Calculated properties

Q: What does r2SCAN+U give for 2H delafossite silver cobalt oxide?
A: The EFG Vzz (O) is 2.40 ×10²¹ V/m², the ηQ(O) is 0.00, the absolute value of the nuclear quadrupole coupling constant of oxygen is 1.48 MHz and the highest ν_NQR(O) is 0.445 MHz.

Q: What does r2SCAN shifted to the HSE06 gap give for triclinic Hf₇ZrO₁₆ (P1)?
A: The photon energy at which the direct absorption coefficient reaches 1 μm⁻¹ is 6.21 eV, the calculated absorption onset relative to the band gap is 0.30 eV, the photon energy at which the direct absorption coefficient reaches 10 μm⁻¹ is 6.50 eV, the 589 nm absorption coefficient due to k-conserving transitions is 0.00 per μm and the ideal solar cell efficiency η (thickness L = 0.5 μm, direct absorption) is 0.0 %.

Task: estimate the r²SCAN result for cubic Sr₃CaAu₄ (Im3̄m).
Answer: wavelength of the dip in reflectivity 480 nm and reflectance at the dip 20 %

Task: estimate the r2SCAN+U result for cubic Li₆NiBr₈ (Fm3̄m).
Answer: electron effective mass mn* (density of states) 4.3 m_0, effective density of states in the conduction band at 300 K 2.2e+20 cm⁻³, CB1–CB2 separation within the CBM spin channel 0.04 eV, mh 2.2 m_0, hole DOS mass mdh 3.1 m_0 and effective density of states at the valence band edge at 300 K 1.3e+20 cm⁻³